Computed values

BaPtSi (P213)
functional: DFT-r2SCAN
electronic density of states near the Fermi level (within about 0.4 eV): 0.274 states/eV per atom

ZrPt2 (Immm)
functional: SevenNet-0 (machine-learned potential)
E_f: -1.0 eV per atom

A15 V3Ni, uniaxial strain ε = -1% along [111]
functional: PET-OMAD-S (machine-learned potential)
average volume per atom: 12 Å³/atom

Ba2CuO2F2 (I4/mmm), P = 8 GPa
functional: DFT-HSE06
electronic density of states near the Fermi level (within about 0.2 eV): 0.077 states/eV per atom

ZnIr2Ge (Fm-3m)
functional: PET-OMat-S (machine-learned potential)
polycrystalline P-wave velocity: 4.288 km/s
polycrystalline transverse sound velocity: 1.875 km/s
Θ_D (elastic): 260.1 K

Rb2WClI2Br3 (Fmm2)
functional: PET-OMAD-S (machine-learned potential)
average volume per atom: 33 Å³/atom

Ca2CoCuO4 (Cmmm)
functional: r²SCAN+rVV10
remark: doubtful
largest atomic spin magnetic moment: 2.415 μ_B

TaNb2W3Al2 (C2)
functional: DFT-r2SCAN
mass per unit volume: 12.36 g/cc
average nearest-neighbor distance: 2.605 Å
cell parameter a: 7.153 Å
b: 7.173 Å
lattice parameter c: 5.093 Å
cell angle beta (conventional cell): 90.34 deg

Zr2PdNiSi4 (Pm)
functional: DFT-r2SCAN
electronic density of states near the Fermi level (within about 0.2 eV): 0.517 states/eV per atom

Ir7RhNi2 (P3m1), uniaxial strain ε = +1.5% along [0001]
functional: DFT-HSE06
calculated VBM–CBM gap: 0.0 eV

FePd3Ni4 (I4/mmm)
functional: EAM (force field)
elastic constant C44: 79.35 GPa
ν (Hill average): 0.354
polycrystalline P-wave velocity: 4.628 km/s
polycrystalline transverse sound velocity: 2.198 km/s
Θ_D (elastic): 315.6 K

TaCuSi (P6_3/mmc), fixed HfCuSi cell
functional: DFT-HSE06
elastic constant C33: 131.9 GPa
elastic constant C44: 82.03 GPa
ν (Hill average): 0.352
polycrystalline P-wave velocity: 4.391 km/s
polycrystalline transverse sound velocity: 2.100 km/s
Θ_D (elastic): 282.8 K

Zn2HgTe3 (P1)
functional: Stillinger-Weber (force field)
G_H: 14.10 GPa
E_VRH: 39.30 GPa
ν (Hill average): 0.394
polycrystalline P-wave velocity: 3.404 km/s
polycrystalline transverse sound velocity: 1.424 km/s
Θ_D (elastic): 157.1 K

AgCu3Al3 (I4mm)
functional: DFT-r2SCAN
E_f: -0.1 eV per atom

CaNiCl6 (R-3)
functional: DFT-r2SCAN
G_H: 13.73 GPa
E_VRH: 35.92 GPa
elastic constant C11: 47.14 GPa
elastic constant C12: 16.07 GPa
elastic constant C13: 25.25 GPa

C6H14N4O4Te2 (P-1)
functional: rVV10
remark: without LO-TO splitting
maximum zone-center phonon frequency (no LO-TO splitting): 3417 1/cm

lanthanum polonide (LaPo) (Fm-3m)
functional: TM
electronic density of states near the Fermi level (within about 0.2 eV): 0.727 states/eV per atom
mean Fermi speed: 6.389 10⁵ m/s

lead monoselenide (PbSe) (I-43m)
functional: HSEsol
calculated VBM–CBM gap: 2.7 eV
experiment: PbSe (Fm-3m): band gap = 0.28 eV (300 K)

indium monoantimonide (InSb) (C2/m)
functional: DFT-r2SCAN
electronic density of states near the Fermi level (within about 0.2 eV): 0.500 states/eV per atom
mean Fermi speed: 11.92 10⁵ m/s

RuCoNi2Al6 (P3m1)
functional: DFT-PBEsol
calculated VBM–CBM gap: 0.0 eV

Rb4HfSe4 (I-42m)
functional: DFT-PBEsol
E_f: -1.2 eV per atom

BaIn4Sb2 (C2/m), +1.5% [001]/[010] shear strain
functional: DFT-r2SCAN
electronic density of states near the Fermi level (within about 0.2 eV): 0.260 states/eV per atom

ordered Cs1.5Rb0.5S (P-4m2)
functional: optB88-vdW
m_h* (harmonic average over directions): 2.079 mₑ

ordered Hf0.5Ti2.5C2 (P3m1)
functional: MACE-MPA-0 (machine-learned potential)
E_f: -0.7 eV per atom